formula & space group & method & result \\
\hline
La12Co5Sb & Immm & r2SCAN & average Bader charge of La 0.76 e; average Bader charge of Co -1.47 e; average Bader charge of Sb -1.80 e \\
YbBrCl$_{2}$ & C2/m & r²SCAN+rVV10 & net magnetization 0.00 μB/atom \\
Al$_{3}$Mn$_{2}$V & P4mm & r2SCAN & modulus of rigidity 70.4 GPa; E 170 GPa; Poisson's ratio 0.21; density ρ 4.74 g/cc; bulk modulus of elasticity 95.6 GPa; A$_{U}$ 1.6 \\
Sn$_{4}$Pd$_{3}$ScLa$_{2}$ & P$\bar{4}$m2 & r2SCAN & average Bader charge of La 1.57 e; average Bader charge of Sc 1.51 e; average Bader charge of Pd -1.04 e; average Bader charge of Sn -0.38 e \\
TiMoFe4 & F-43m & r2SCAN & net magnetization 1.57 μB/atom \\
Ru$_{6}$Nb$_{5}$Ge & Immm & r2SCAN & bare plasma frequency ω$_{pl}$ 3.09 eV; root mean square (RMS) electron velocity on the Fermi surface 2.66 ×10⁵ m/s; resistivity–mean free path product (ρλ) 15.2 ×10⁻¹⁶ Ω m²; smallest intraband plasma frequency 2.53 eV; max. plasma freq. 3.54 eV; electrical resistivity times electron mean free path (ρ·λ) for transport along the best axis 12.2 ×10⁻¹⁶ Ω m² \\
Sr$_{3}$GeTe$_{4}$ & Pmn2$_{1}$ & r²SCAN+rVV10 & pressure coefficient of the band gap dE_g/dP -36.4 meV/GPa; calculated hydrostatic deformation potential of the gap (dE_g/dlnV) 1.23 eV; calculated volume deformation potential of the minimum direct band gap 1.64 eV; bulk modulus of elasticity 33.7 GPa \\
MnPbCaBr$_{6}$ & P$\bar{3}$1c & r²SCAN+U+rVV10 & m$_{e}$* (DOS) 1.1 m_0; conduction band effective density of states N$_{c}$ at 300 K 3e+19 cm^-3; E(next same-spin CB) − E(lowest CB) 0.21 eV; hole effective mass 3.0 m_0; m$_{dh}$* 3.7 m_0; VB effective density of states at 300 K 1.8e+20 cm^-3 \\
ZrFeCo & Imma & r2SCAN & real relative permittivity (n² − k²) at 633 nm 0.85; imaginary permittivity ε″ at 633 nm 28 \\
NaPbP3O9 & P-1 & r²SCAN shifted to the HSE06 gap & refractive index (589 nm, 54° from c) 1.69; refractive index at 589 nm in a direction 38° from the a axis 1.70; refractive index at 589 nm in a direction 44° from the b axis 1.73 \\
ordered K$_{1.5}$Na$_{0.5}$Se & Ibam & r²SCAN+rVV10 & ΔH$_{f}$ -1.26 eV atom⁻¹ \\
FeSrRbBr$_{5}$ & C2/c & r²SCAN+U+rVV10 & electric field gradient (EFG) V$_{zz}$ at rubidium nuclei 3.99 ×10²¹ V/m²; EFG asymmetry parameter η at the Rb site 0.47; unsigned quadrupole coupling constant (QCC) of Rb 12.9 MHz; highest-frequency Rb NQR line 6.68 MHz; electric field gradient (EFG) V$_{zz}$ at strontium nuclei -5.96 ×10²¹ V/m²; EFG asymmetry parameter η at the Sr site 0.20 \\